Ti₆Bi₂P, film, in (101̄0) orientation,, about 12 Å thick (on the ordered crystal's own axes), with Ta for the outermost Ti by DFT-HSE06 => calculated band gap 0.00 eV
Sc₄P₃Te (P6₃/mmc, #194) by LAK => density of states within about 0.4 eV of the Fermi level 0.267 states/eV per atom
ScSe (P6₃/mmc, #194) by vdW-DF-cx => calculated band gap 0.00 eV
Ga₃Al₂As₅ (100) surface (I4̄m2, #119), 8.0 Å film by DFT-HSE06 => calculated smallest direct gap 2.178 eV; vs observed: Al0.40Ga0.60As (alloy, F-43m): band gap 1.92 eV (film, 296 K, band-edge photoluminescence peak energy, composition by AES)
chalcopyrite CdSnAs2 (I-42d), Te substituting for Cd, 1 in 8 by DFT-HSE06 => calculated widest gap near the Fermi level 0.245 eV, calculated gap between filled and empty levels 0.245 eV; vs observed: undoped CdSnAs2 (chalcopyrite, I-42d): band gap 0.26 eV (0 K)
Au2SnBi2 (P21/m) by MACE-MPA-0 (machine-learned potential) => lowest optical phonon at the zone centre (negative if imaginary) 18.49 cm⁻¹
NbCrN (P4/nmm, #129), B-on-N substitution (B_N), 1 in 8 by optB88-vdW (remark: doubtful: it includes the strain energy of another functional's geometry) => substitution energy 2.32 eV
Ti3InS6 (R-3) by DFT-HSE06 (remark: doubtful: it includes the strain energy of another functional's geometry) => formation energy -1.35 eV/atom
CsAu2P (Cmcm) by DFT-r2SCAN => hole mass (harmonic mean over directions) 0.587 m_e
Hf₂CoN₂ (001) surface (I4/mmm, #139), 17.4 Å film by PBEsol+DMFT => largest lasting moment of a d shell in the paramagnet 0.431 μB, largest instantaneous moment of a d shell 1.423 μB, mass enhancement of the quasiparticles 1.774
Ti2GaC MAX phase (P63/mmc), (10-10) surface, 5.3 Å film by DFT-PBEsol => density of states within about 0.2 eV of the Fermi level 0.924 states/eV per atom
RbKAuAs (Ama2), (110) surface, 12.1 Å film by DFT-HSE06 (remark: doubtful: it includes the strain energy of another functional's geometry) => surface energy 0.53 J/m2
SnSeTe (010) surface (Pnma, #62), 8.0 Å film by DFT-HSE06 => calculated smallest direct gap 1.023 eV
Ti3MoC3 (Cmcm), (001) surface, 8.6 Å film by DFT-HSE06 (remark: doubtful: it includes the strain energy of another functional's geometry) => surface energy 1.83 J/m2
Fe₂CoCuN (P4/mmm, #123), P-on-N substitution (P_N), 1 in 8 by DFT-r2SCAN => density of states within about 0.4 eV of the Fermi level 0.662 states/eV per atom, spin polarisation near the Fermi level -61.13 %, net spin moment of the cell 50.65 μB, largest spin moment on one atom 2.697 μB
EuC₂ (I4/mmm, #139) by HISS => calculated band gap 0.00 eV
Cd₂GeSe₄ (I4̄2m, #121) by DFT-r2SCAN => calculated band gap 1.78 eV
HfTi₂SiO₈ (P2, #3), N-on-O substitution (N_O) (next to 1 Si), 1 in 16 by DFT-HSE06 => calculated widest gap near the Fermi level 2.930 eV, calculated gap between filled and empty levels 2.930 eV, net spin moment of the cell 1 μB, largest spin moment on one atom 0.668 μB
Hf3Ta2S2Se8 (Cm), neutral Hf vacancy (site 3 of 3), 30-atom cell, from the pure elements by rVV10 (remark: doubtful: it relaxed to a cell whose proportions differ from the given one's by over 8%) => formation energy 4.66 eV
Y₂GeO₅ (C2/c, #15), P-on-Ge substitution (P_Ge), 1 in 4 by DFT-HSE06 (remark: doubtful: it includes the strain energy of another functional's geometry) => substitution energy 0.35 eV
KC2N2Br (C2/m) by PET-MAD-S 1.6 (machine-learned potential) => volume 24.6 Å³/atom
Bi₃TaO₇ (C222₁, #20), W-on-Ta substitution (W_Ta), 1 in 4 by DFT-HSE06 => calculated widest gap near the Fermi level 1.826 eV, calculated gap between filled and empty levels 1.242 eV, net spin moment of the cell 1 μB
RuCu₃Al₆ (P3m1, #156), neutral interstitial Cu (Cuᵢ), 40-atom cell, from the pure elements by DFT (LDA) (remark: doubtful: it includes the strain energy of another functional's geometry) => formation energy -0.43 eV
Th₂Pd₂In (100) surface (P4/mbm, #127), 3.9 Å film by BEEF-vdW (remark: doubtful: it includes the strain energy of another functional's geometry) => surface energy 1.43 J/m2